Calculated properties

[r²SCAN] hexagonal YSeF (No. 194), substitutional P impurity at the Se site (P_Se), sublattice concentration 1/8 (remark: doubtful: the cells may be in different spin or electronic states, so their differences needn't come from the stated change): calculated widest DOS gap near the Fermi level EF = 1.802 eV
[PBEsol] monoclinic Gd2Si2O7 (No. 14), (0 1 0) facet, slab thickness = 5.5 Å: magnetic moment per atom = 1.27 μB per atom
[optB88-vdW] monoclinic C2NH8Br (No. 11), substitutional As impurity at the N site (As_N), sublattice concentration 1/4: calculated widest DOS gap near the Fermi level EF = 4.561 eV, calculated highest occupied to lowest unoccupied eigenvalue gap = 4.561 eV
[rev-vdW-DF2] monoclinic Mo3S2Se4 (No. 8): mean atomic volume = 19.5 Å3/atom
[HSE06] tetragonal Zr5Fe4Rh (No. 123), (1 1 0) facet, slab thickness = 8.9 Å: magnetic moment per atom = 0.58 μB per atom
[r²SCAN] Rh2Pt5 (C2/m), (001) surface, 12.2 Å film: vacuum work function = 5.31 eV
[vdW-DF] hexagonal Ni3GeSi (No. 187), (11-20) facet, slab thickness = 7.6 Å: DOS near EF (about ±0.2 eV) = 0.526 states/eV per atom
[optPBE-vdW] hexagonal NpIrSn (No. 189), (10-10) facet, slab thickness = 12.6 Å: DOS near EF (about ±0.2 eV) = 1.860 states/eV per atom, spin polarization P close to the Fermi level = 72.99 %, maximum atom-resolved spin moment = 3.720 μ_B
[r2SCAN+rVV10] monoclinic LiHSe (No. 9), substitutional As impurity at the Se site (As_Se), sublattice concentration 1/24 (remark: doubtful: the result may have an error that comes from the set-up or the analysis): maximum atom-resolved spin moment = 0.100 μ_B
[PBEsol] Hf2AsP (P63/mmc), (11-20) surface, 7.4 Å film: DOS near EF (about ±0.2 eV) = 0.548 states/eV per atom
[MACE-MPA-0 (machine-learned potential)] monoclinic Mn2FeCo5B4 (No. 8), neutral Mn on the Co site (Mn_Co) (site 4 of 5), pure-element reservoirs, 36-atom supercell: E_form = -0.31 eV
[WC] Ti2TaMn3 (P4/mmm), (110) surface, 4.2 Å film (remark: doubtful: it includes the strain energy of another functional's geometry): specific surface energy = 3.00 J m⁻²